Computed values

When V_Cu^0 in U2CuAu3 (space group Fmmm) is calculated with r2SCAN, the change of the net moment by a vacancy is 0.47 μB.
When V_O^0 in Ni3Ta7O20 (space group Cmm2) is calculated with r2SCAN, the change of the net moment by a vacancy is -2.06 μB.
We ran r2SCAN on a neutral O vacancy in Na2Mo2O7 (space group Cmce) and found that its change of the net moment by a vacancy is 0.00 μB.
When V_O^0 in schafarzikite-type MnSb2O4 is calculated with r2SCAN+U, the change of the net moment by a vacancy is 0.00 μB.
When V_Pt^0 in Mg16Pt9 (space group F-43m) is calculated with r2SCAN, the change of the net moment by a vacancy is 0.00 μB.
We ran r2SCAN on V_O^0 in AgPaO3 (space group Pnma) and found that its change of the net moment by a vacancy is 0.00 μB.
When V_Cu^0 in PdCu2Al3 (space group P-3m1) is calculated with r2SCAN, the change of the net moment by a vacancy is 0.00 μB.
When a neutral Ag vacancy in TlAgCd2Se2S2 (space group Fmm2) is calculated with r2SCAN, the change of the net moment by a vacancy is 0.00 μB.